First-principles data

C2 N1 Ta6(11-20) slab (P312, no. 149), 5.4 Å thick film by PBE -> density of states within about 0.2 eV of the Fermi level 0.830 states/eV per atom
rock-salt TaC (Fm-3m) by LDA -> density of states within about 0.2 eV of the Fermi level 0.311 states/eV per atom, mean Fermi velocity 9.653 10⁵ m/s
C1 Ge3 Si2 (Imm2, no. 44) by revPBE -> density of states within about 0.2 eV of the Fermi level 0.057 states/eV per atom
γ′-TaCo3 by PBEsol -> density of states within about 0.2 eV of the Fermi level 0.978 states/eV per atom, mean Fermi velocity 2.592 10⁵ m/s
RuRh (C2/m), (001) surface, 18.5 Å film by PBE -> density of states within about 0.2 eV of the Fermi level 1.332 states/eV per atom
ZrS2 (zirconium sulfide) (P6_3/mmc, no. 194) by LDA (remark: doubtful) -> density of states within about 0.2 eV of the Fermi level 0.224 states/eV per atom
AgCuAl2 intermetallic (R3m, no. 160), (11-20) surface, 4.3 Å thick film by r2SCAN -> density of states within about 0.2 eV of the Fermi level 0.371 states/eV per atom
Ge1 In2 Te4 (R-3m, no. 166) by LDA -> density of states within about 0.2 eV of the Fermi level 0.255 states/eV per atom
rock-salt ScSb(001) slab, 11.8 Å thick film by RPBE -> density of states within about 0.2 eV of the Fermi level 0.154 states/eV per atom
Hf1 Se1 Te1 (Cm, no. 8), 2D sheet, 2-layer stack by LDA -> density of states within about 0.2 eV of the Fermi level 0.194 states/eV per atom
CdMnTe2 (cadmium manganese telluride) (P-3m1, no. 164), (10-10) surface, 11.0 Å thick film by PBEsol (remark: not the ground state) -> density of states within about 0.2 eV of the Fermi level 0.295 states/eV per atom, spin polarisation near the Fermi level 1.38 %, largest spin moment on one atom 4.356 μB
Ge3 Si1 Ti2(100) slab (C2, no. 5), 6.5 Å thick film by LDA -> density of states within about 0.2 eV of the Fermi level 0.637 states/eV per atom
PtPdSi (platinum palladium silicide) (I-4m2, no. 119) by r2SCAN -> density of states within about 0.2 eV of the Fermi level 0.404 states/eV per atom, mean Fermi velocity 7.236 10⁵ m/s
NiFe intermetallic (C2/m, no. 12), (001) surface, 8.5 Å thick film by r2SCAN -> density of states within about 0.2 eV of the Fermi level 0.669 states/eV per atom, spin polarisation near the Fermi level -58.31 %, largest spin moment on one atom 3.098 μB
TiVS2 (titanium vanadium sulfide), thin film exposing the (010) face, ~12 Å thick, indexed on the ordered crystal's axes, outermost Ti replaced by Cr by rVV10 (remark: doubtful) -> density of states within about 0.2 eV of the Fermi level 0.591 states/eV per atom, spin polarisation near the Fermi level 8.71 %, largest spin moment on one atom 2.581 μB
PtGe2 (platinum germanide) (Pnnm, no. 58) by optB86b-vdW -> density of states within about 0.2 eV of the Fermi level 0.351 states/eV per atom
Zr3Ga2 intermetallic (P4/mbm, no. 127), (100) surface, 7.3 Å thick film by PBEsol -> density of states within about 0.2 eV of the Fermi level 1.424 states/eV per atom
body-centered cubic Mo(110) slab, 6.7 Å thick film by WC -> density of states within about 0.2 eV of the Fermi level 1.030 states/eV per atom
α-Bi(0001) slab, 11.5 Å thick film by LDA (remark: doubtful: the k-mesh, or the interpolation on it, may be too coarse) -> density of states within about 0.2 eV of the Fermi level 0.104 states/eV per atom
C49 HfSi2 (Cmcm), (001) surface, 7.3 Å film by r2SCAN -> density of states within about 0.2 eV of the Fermi level 0.329 states/eV per atom
WTiIr2O8 (tungsten titanium iridium oxide) (Immm, no. 71), (001) surface, 9.8 Å thick film by PBE -> density of states within about 0.2 eV of the Fermi level 0.334 states/eV per atom
C1 Ge1 Si4 (P3m1, no. 156) by PBE -> density of states within about 0.2 eV of the Fermi level 0.058 states/eV per atom, shear modulus (Hill average) 68.12 GPa, Young's modulus (Hill average) 165.6 GPa, elastic constant C11 182.9 GPa, elastic constant C12 49.51 GPa, elastic constant C13 44.05 GPa
YInN2 (yttrium indium nitride) (P4/mmm, no. 123), (110) surface, 4.8 Å thick film by vdW-DF-cx (remark: doubtful) -> density of states within about 0.2 eV of the Fermi level 0.105 states/eV per atom
C1 N2 Ta3(010) slab (Amm2, no. 38), 18.3 Å thick film by PBEsol -> density of states within about 0.2 eV of the Fermi level 0.348 states/eV per atom
SnGe (R-3m) by r2SCAN -> density of states within about 0.2 eV of the Fermi level 0.154 states/eV per atom, mean Fermi velocity 4.894 10⁵ m/s
IrTe2 (iridium telluride) (C2/m, no. 12), (010) surface, 8.0 Å thick film by r2SCAN -> density of states within about 0.2 eV of the Fermi level 0.424 states/eV per atom
Fe3Al intermetallic (Fm-3m, no. 225), (110) surface, 6.1 Å thick film by LDA -> density of states within about 0.2 eV of the Fermi level 1.105 states/eV per atom, spin polarisation near the Fermi level -47.79 %, largest spin moment on one atom 2.347 μB
GdPd2P2 (I4/mmm), (100) surface, 8.2 Å film by r2SCAN (remark: doubtful) -> density of states within about 0.2 eV of the Fermi level 0.425 states/eV per atom, spin polarisation near the Fermi level 23.48 %
TiAl4 intermetallic, thin film exposing the (001) face, ~10 Å slab cut parallel to the {310} planes of the cubic parent structure by SCAN -> density of states within about 0.2 eV of the Fermi level 0.568 states/eV per atom
Ta3B2 (tantalum boride) (P4/mbm, no. 127), (100) surface, 6.2 Å thick film by PBE -> density of states within about 0.2 eV of the Fermi level 0.807 states/eV per atom
D023 ZrAl3(100) slab (I4/mmm, no. 139), 4.0 Å thick film by r2SCAN -> density of states within about 0.2 eV of the Fermi level 0.582 states/eV per atom
Ta(001) slab (Im-3m, no. 229), 10.0 Å thick film by PBE -> density of states within about 0.2 eV of the Fermi level 0.863 states/eV per atom